Simulation summary

| Formula | Case | Functional | Remark | Result |
|---|---|---|---|---|
| a-InGaO (In:Ga = 3:1) | O atom (neighbours In at 2.05 Å (which has 5 O), In at 2.08 Å (5 O), In at 2.12 Å (6 O)), undefected host, quenched structure no. 5, broadening width 1 eV, energies corrected to reproduce the experimental peak in ZnO | r²SCAN with half a core hole | not checked against measurements; a learned potential made the glass | O K-edge absorption cross section at the 1st of 4 peaks 0.99 Mb; O K-edge XAS peak cross-section (peak 2 of 4) 1.19 Mb; σ_peak (O K-edge XAS, peak 3 of 4) 0.84 Mb; O K-edge absorption cross section at the 4th of 4 peaks 0.40 Mb |
| Si | defect pair of a substitutional Sn impurity and a N interstitial, spin magnetic moments of 0 and 1 μB in charge states +1 and 0, respectively | DFT-r2SCAN | such values missed their lab check | Franck–Condon shift dFC in charge state +1, from the geometry of charge state 0 0.09 eV; Huang-Rhys parameter for charge state +1, from the relaxed geometry of charge state 0 4.7; ħΩ (charge +1, +1/0 configuration coordinate) 20 meV; Franck–Condon shift dFC in charge state 0, from the geometry of charge state +1 0.09 eV; Huang-Rhys parameter for charge state 0, from the relaxed geometry of charge state +1 4.6; ħΩ (charge 0, +1/0 configuration coordinate) 20 meV |
| zero-bias MIM junction of FE Hf₀.₅Zr₀.₅O₂(001) (Pca2_1) with Au(111) on both sides | 8-cation-layer film, cation-ordered, fcc Au electrodes strained to the film's lattice, monodomain, sharp interfaces, polarization referenced to the cubic fluorite phase | r²SCAN+rVV10 | not checked against measurements; an electrode reconstructed | normal component of the electric field within the film (negative if directed against the polarisation) 0.7 MV/cm |
| hexagonal La₂O₃ | defect pair of a F atom occupying an O lattice site and a Zr atom occupying a La lattice site, charge +1, spin 1/2, on the O site with 6 La at a mean 2.73 Å, about C1 symmetry, nucleus: La with 7 O at 2.34 to 2.78 Å, 6.39 Å from the atom with the most spin | DFT-HSE06 | - | ∫(ρ↑ − ρ↓) dV over the atom's Voronoi cell 0.003 electrons; atomic d spin population ρd (PAW sphere) 0.002 electrons; f-projected spin magnetization within the atom's PAW sphere 0.001 electrons |
| α-AlF₃(01-12) at the hexacoordinated surface site | ligand transfer F* + Ga(CH3)3 → CH3* + GaF(CH3)2, which hands CH3 to a top Al atom (originally bonded to 6 F), surface area of 1.92 nm² per cell | RPBE//r²SCAN+rVV10 | r2SCAN+rVV10 missed its lab check on barriers; a higher saddle may lie on the way; a more strongly bound state lies off this path; the barrier may be largely the molecule's release from another site; the saddle may be that of another motion | overall activation barrier including product desorption (maximum energy increase from any state to a subsequent one) 1.29 eV |
| aqueous reaction Si(NH₂)(OH)₂-NH₂ + H₂PO₄⁻ (Si–N scission, SiN_x cluster model) | 3 extra explicit H2O, [etchant] = 1 M, associative pathway | r²SCAN-D4/SMD//B3LYP-D4 | this method missed its lab check; ωB97M-V's Si-N barriers are far below those from measured etch rates | Gibbs free energy barrier at 25 °C (largest rise from the reactants or any preceding minimum) 21.8 kJ mol⁻¹; log10(k_Eyring/s⁻¹) per bond at 25 °C with 1 mol/L etchant 9.0 |
| Br-covered Ru(10-10) at a coverage of 6.5 Br atoms/nm², starting from the clean surface | surface area of 0.92 nm² per cell | r²SCAN+rVV10 | from a provisional projection; r2SCAN+rVV10's magnetism here may be an artefact | pre-modification mean ICOHP of the Ru-Ru back bonds that survive, at surface Ru that becomes bonded to 1 added Br -1.60 eV; final-state average ICOHP of the unbroken back bonds to Ru of surface Ru atoms having 1 added Br neighbours -1.55 eV |
| a-InGaZnO₄ (cooling rate 3 K/ps) | O atom (bonded to 4 In; 3.84 Å from the defect) at an O vacancy holding one H (charge +1; as H on metal; the missing O was bonded to 2 In and 2 Zn; nearest metals Zn at 1.9 Å, In at 2.0 Å, Zn at 2.3 Å, In at 2.4 Å and Ga at 3.4 Å) | LAK on r²SCAN geometries | such values missed their lab check; a learned potential made the glass | ¹⁷O QCC (C_Q) 1.16 MHz |